First-principles data

When triclinic AuSbF₂ (space group P1̄) is calculated with r2SCAN+rVV10, the magnetic moment is 0.00 μB per atom.

We ran DFT-r2SCAN on hexagonal Na₂TcPb (space group P6̄m2) and found that its magnetic moment is 0.00 μB per atom.

When orthorhombic Ga₈C (space group Fmm2) is calculated with DFT-r2SCAN, the magnetic moment is 0.00 μB per atom.

We ran DFT-r2SCAN on Nb3N4 (space group I4/mmm) and found that its magnetic moment is 0.00 μB per atom.

We ran DFT-r2SCAN on tetragonal Ba₃Sc₂P₄ (space group I4₁/acd) and found that its magnetic moment is 0.00 μB per atom.

We ran r2SCAN+U+rVV10 on rhombohedral FeScSb₂O₆ (space group R3) and found that its magnetic moment is 0.00 μB per atom.

When cubic RbMnGa₃ (space group Pm3̄m) is calculated with DFT-r2SCAN, the magnetic moment is 0.19 μB per atom.

When rhombohedral Ru₄GeAs₃ (space group R3) is calculated with DFT-r2SCAN, the magnetic moment is 0.13 μB per atom.

We ran DFT-r2SCAN on monoclinic Na₃AlF₆ (space group P2₁/c) and found that its magnetic moment is 0.00 μB per atom.

We ran DFT-r2SCAN on monoclinic Cu₂NbO₃ (space group Pc) (remark: the magnetic order is undecided) and found that its magnetic moment is 0.05 μB per atom.

When orthorhombic FePd₂Se₂ (space group Ibam) is calculated with OFR2, the magnetic moment is 0.00 μB per atom.

We ran DFT-r2SCAN on triclinic Ag₂SeS₄ (space group P1) and found that its magnetic moment is 0.00 μB per atom.